Simulation summary

We ran HSE06 hybrid DFT on RbNaNiP₂ [Cmcm, no. 63] and found that its computed smallest valence-to-conduction band separation at the same k-point is 1.90 eV and its computed fundamental gap including spin–orbit effects is 1.76 eV.
We ran r2SCAN+rVV10 on CeHCl₂ [P6₃/mmc, no. 194] and found that its Cl quadrupolar coupling constant C_Q (absolute value) is 0.495 MHz and its highest Cl NQR frequency is 0.248 MHz.
When RbS₂AtO₈ [C2/m, no. 12] is calculated with r2SCAN meta-GGA, the principal EFG component V_zz at the Rb site is -3.69 ×10²¹ V/m², the asymmetry parameter η of the Rb EFG tensor is 0.36, the Rb quadrupolar coupling constant C_Q (absolute value) is 11.9 MHz, the highest Rb NQR frequency is 6.08 MHz, the principal EFG component V_zz at the S site is -5.42 ×10²¹ V/m² and the asymmetry parameter η of the S EFG tensor is 0.43.
When YMgZr2N [P4/mmm] is calculated with r2SCAN meta-GGA, the yttrium 4d density of states at the Fermi energy per eV per yttrium atom is 0.51, the zirconium 4d density of states at the Fermi energy per eV per zirconium atom is 0.86 and the nitrogen 2p density of states at the Fermi energy per eV per nitrogen atom is 0.047.